Calculated properties

Calculations on Hf(OH)₄(H₂O)₂ + C₅H₉NO₄ = Hf(C₅H₇NO₄)(OH)₂(H₂O)₂ + 2 H₂O (aqueous) (ligand, in any protonation state: L-glutamate) with ωB97M-V/SMD//B3LYP-D4 with no outer waters (remark: not checked against measurements, and ωB97M-V/SMD's mean absolute error on binding constants is 9.3 log units) yield a log K at 25 °C of 9.5 and a standard Gibbs free energy of reaction at 25 °C of -54.1 kJ/mol.

Calculations on the aqueous equilibrium [Ge(OH)5]⁻ + C6H6O ⇌ [Ge(C6H5O)(OH)4]⁻ + H2O (ligand, in any protonation state: phenolate) with ωB97M-V/SMD//B3LYP-D4 with 12 explicit outer waters plus a DLPNO-CCSD(T) correction found without them (remark: not checked against measurements, and ωB97M-V/SMD's mean absolute error on binding constants is 2.5 log units) yield a log K at 25 °C of 1.2.

With ωB97M-V/SMD//B3LYP-D4 with 12 explicit outer waters, we obtain for the reaction [Hf(OH)₄(H₂O)₂] + C₅H₉NO₂ ⇌ [Hf(C₅H₉NO₂)(OH)₄(H₂O)] + H₂O in aqueous solution (ligand, in any protonation state: L-prolinate) (remark: not checked against measurements, and ωB97M-V/SMD's mean absolute error on binding constants is 2.5 log units) a log K at 25 °C of 2.0 and a standard Gibbs free energy of reaction at 25 °C of -11.6 kJ/mol.

Calculations on Zr(OH)₄(H₂O)₂ + C₆H₉N₃O₂ = Zr(C₆H₈N₃O₂)(OH)₃ + 3 H₂O (aqueous) (ligand, in any protonation state: L-histidinate) with ωB97M-V/SMD//B3LYP-D4 with no outer waters (remark: not checked against measurements, and ωB97M-V/SMD's mean absolute error on binding constants is 9.3 log units) yield a log K at 25 °C of 10.8 and a standard Gibbs free energy of reaction at 25 °C of -61.4 kJ/mol.

With ωB97M-V/SMD//B3LYP-D4 with 12 explicit outer waters plus a DLPNO-CCSD(T) correction found without them, we obtain for the formation of [Si(C₂O₄)₃]²⁻ and 2 H₂O from [Si(C₂O₄)₂(OH)₂]²⁻ and C₂H₂O₄ in aqueous solution (ligand, in any protonation state: oxalate) (remark: not checked against measurements, and ωB97M-V/SMD's mean absolute error on binding constants is 2.5 log units) a log K at 25 °C of 3.4.

With ωB97M-V/C-PCM//B3LYP-D4 with no outer waters, we obtain for the formation of [TiO(C₂H₄O₂)(OH)₂]²⁻ and 2 H₂O from [TiO(OH)₄]²⁻ and C₂H₆O₂ in aqueous solution (ligand, in any protonation state: ethylene glycol) (remark: not checked against measurements, and ωB97M-V/SMD's mean absolute error on binding constants is 9.3 log units) a log K at 25 °C of 2.8.

Calculations on the reaction [TaO(OH)₃(H₂O)₂] + C₅H₉NO₄ ⇌ [Ta(C₅H₈NO₄)(OH)₄(H₂O)] + H₂O in aqueous solution (ligand, in any protonation state: L-glutamate) with LC-ωPBE-D3(BJ)/SMD//B3LYP-D4 with no outer waters (remark: not checked against measurements, and ωB97M-V/SMD's mean absolute error on binding constants is 9.3 log units) yield a log K at 25 °C of 4.3.

Calculations on the aqueous equilibrium [NbO(OH)3(H2O)2] + Br⁻ + H⁺ ⇌ [NbOBr(OH)2(H2O)2] + H2O with ωB97M-V/SMD//B3LYP-D4 with 12 explicit outer waters (remark: not checked against measurements, and ωB97M-V/SMD's mean absolute error on binding constants is 2.5 log units) yield a log K at 25 °C of -0.7 and a standard Gibbs free energy of reaction at 25 °C of 3.7 kJ/mol.

Calculations on the aqueous equilibrium [Hf(OH)4(H2O)2] + C4H4O4 + H2O ⇌ [Hf(C4H2O4)(OH)2(H2O)5] (ligand, in any protonation state: maleate) with r2SCAN-D4/SMD//B3LYP-D4 with no outer waters (remark: not checked against measurements, and ωB97M-V/SMD's mean absolute error on binding constants is 9.3 log units) yield a log K at 25 °C of 5.6.

Calculations on [Ge(OH)₄](aq) + C₆H₆O₃ ⇌ [Ge(C₆H₅O₃)(OH)₃(H₂O)](aq) (ligand, in any protonation state: maltolate) with r2SCAN-D4/SMD//B3LYP-D4 with 12 explicit outer waters (remark: not checked against measurements, and ωB97M-V/SMD's mean absolute error on binding constants is 2.5 log units) yield a log K at 25 °C of 7.4.

With ωB97M-V/C-PCM//B3LYP-D4 with no outer waters, we obtain for the conversion of [Sb(OH)₄]⁻ by C₆H₈O₇ into [Sb(C₆H₄O₇)(H₂O)₂]⁻ plus 2 H₂O in aqueous solution (ligand, in any protonation state: citrate) (remark: not checked against measurements, and ωB97M-V/SMD's mean absolute error on binding constants is 9.3 log units) a log K at 25 °C of 13.1.